Simulation summary

When O vacancy in amorphous In–Ga–Zn–O with a cation ratio In:Ga:Zn of 2:3:1 (174-atom model no. 1) is calculated with HSE06 (relaxed in HSE06) + transition-state theory with r2SCAN prefactors (remark: a learned potential made the glass; not checked against measurements), the log₁₀(D / cm² s⁻¹) at 100 °C for E<sub>F</sub> = E<sub>CBM</sub>, including trapping at q = 0 is -23.8, the log₁₀(D / cm² s⁻¹) at 200 °C for E<sub>F</sub> = E<sub>CBM</sub>, including trapping at q = 0 is -18.9, the log₁₀(D / cm² s⁻¹) at 300 °C for E<sub>F</sub> = E<sub>CBM</sub>, including trapping at q = 0 is -15.7 and the log₁₀(D / cm² s⁻¹) at 400 °C for E<sub>F</sub> = E<sub>CBM</sub>, including trapping at q = 0 is -13.6.

We ran r2SCAN+rVV10 on r2SCAN geometries on an extra Li atom in borophosphosilicate glass at a 3:2:14 ratio of B to P to Si (q = +1, midgap Fermi level, mean over the most stable site in each supercell) (remark: not checked against measurements; the glass is a bond-switching model) and found that its E<sub>sol</sub> (ref. bulk Li) is -2.58 eV and its formation energy with μ_Li set to the energy of an isolated Li atom is -4.20 eV.

We ran r2SCAN on an O atom (bonded to 1 In and 2 Ga; 2.89 Å from the defect) at an O vacancy holding two H (charge +2; as one H on metal and a hydroxyl; the missing O was bonded to 1 In, 1 Ga and 1 Zn; nearest metals Ga at 1.8 Å, In at 2.1 Å, Zn at 2.6 Å, Ga at 3.1 Å and Zn at 3.8 Å) in InGaZnO<sub>4</sub> in a low-density amorphous state at 4.75 g/cm³ (remark: not checked against measurements; a learned potential made the glass; without the cell's charged background, about 0.2 eV higher per unit of positive charge; with the core hole its sign may differ) and found that its initial-state O 1s core-level shift (CLS) from the mean O binding energy in the defect-free film is 0.91 eV and its O 1s binding energy shift in the initial-state approximation, relative to the same atom without the defect is 0.81 eV.

When an isolated pair of neutral N and Y atoms (lowest electronic state found, relative to the separate atoms) is calculated with scalar-relativistic CCSD(T) (remark: not checked against measurements), the pair potential V(r) at r = 0.15 Å is 9086.4 eV, the pair potential V(r) at r = 0.2 Å is 5304.6 eV, the pair potential V(r) at r = 0.25 Å is 3430.7 eV, the pair potential V(r) at r = 0.3 Å is 2277.2 eV, the pair potential V(r) at r = 0.35 Å is 1555.4 eV and the pair potential V(r) at r = 0.4 Å is 1095.1 eV.

We ran ωB97M-V//ωB97X-D3(BJ) on the gas-phase dissociative electron attachment e⁻ + RuEt → Ru⁻ + C2H5 (remark: not checked against measurements; a species has a lower, rearranged form; an atom's spin-orbit lowering may be too small) and found that its thermochemical threshold at 0 K is 1.20 eV.

When an O atom (bonded to 1 Ga and 3 Zn; 3.31 Å from the defect) at an O vacancy (charge +2; the missing O was bonded to 1 In and 3 Zn; nearest metals Zn at 2.4 Å, Zn at 2.4 Å, Zn at 2.4 Å, In at 2.6 Å and Zn at 3.1 Å) in a-In–Ga–Zn–O with cation ratio In:Ga:Zn = 1:1:4 is calculated with LAK on r2SCAN geometries (remark: such values missed their lab check; a learned potential made the glass; includes a lasting rearrangement of the glass; the sign means little, as η is near 1), the oxygen-17 quadrupolar coupling C_Q is -1.33 MHz.

When a free-standing (-101) film of 8 cation layers cut from monoclinic (P21/c) ZrO2 (in-plane lattice relaxed, with areas as cut, bare) is calculated with one-shot HSE06 on r2SCAN+rVV10 orbitals and geometries (remark: not checked against measurements), the surface energy per unit area (mean of both faces) is 1.33 J/m2 and the ΔE vs. bulk monoclinic (P21/c) is 366.3 meV per cation.

When the reaction Mo(C6H6)2 → C12H11Mo* + H* (by C-H scission) at a full inhibitor layer of aniline (bound by aniline → C6H6N* + ½ H2; 2.0 per nm²), less one molecule per cell, on clean W(110) (1.48 nm² supercell) is calculated with r2SCAN+rVV10 (remark: not checked against measurements; an unconfirmed saddle), the activation energy from the adsorbed state is 0.07 eV.

When an N atom (bonded to 2 C; one of 2 alike) of gaseous 1,4-di-tert-butyl-1,4-diazabutadiene (tBu-dad) (molecule in isolation) is calculated with r2SCAN ΔSCF on r2SCAN+rVV10 geometries, the N 1s XPS binding energy on the vacuum scale with single-line experimental calibration is 403.85 eV, the N 1s XPS peak shift in binding energy, referenced to N with 3 bonded H neighbours in NH<sub>3</sub> vapour is -1.67 eV, the initial-state part of BE(N 1s) − BE(1s of N bonded to 3 H in NH<sub>3</sub> gas) is 0.49 eV and the core-hole screening part of the N 1s CLS relative to N coordinated to 3 H in an isolated NH<sub>3</sub> molecule is -2.16 eV.

When interstitial hydrogen in amorphous indium zinc oxide (In:Zn = 1:1) (charge -1, with H bonded to Zn at 1.78 Å, In at 1.93 Å, Zn at 2.01 Å, and 2.31 Å from the nearest O) is calculated with r2SCAN (remark: a learned potential made the glass; this method's wavenumbers just missed their lab check), the highest harmonic vibrational frequency of H is 1523 1/cm and the net atomic charge of H from Bader analysis is -0.47 e.

When one F atom replacing one O atom in amorphous In-Ga-Zn oxide (In:Ga:Zn atomic ratio 10:1:1) (O position with first-shell In at 2.01, 2.12, 2.14 Å in the undefected host, E<sub>F</sub> at the CB minimum, (1/2)F<sub>2</sub> and (1/2)O<sub>2</sub> as energy references) is calculated with HSE06 (remark: a learned potential made the glass; not checked against measurements; one site in one model), the formation energy of the defect in the +1 charge state is -1.42 eV and the formation energy of the defect in the -1 charge state is 0.26 eV.

We ran RPBE//rev-vdW-DF2 on the reaction MoOCl4* → MoCl4* + O* on Mo(110) precovered with 3.6 C2H5 per nm² (1.12 nm² cell) (remark: the layer rearranges into a higher form than its reference, and a lower one may exist; an adsorbed state may be short-lived; it may split as it lands; the barrier may be too high, as the path starts above the reactants' lowest state) and found that its transition-state energy relative to the adsorbed reactant is 0.51 eV.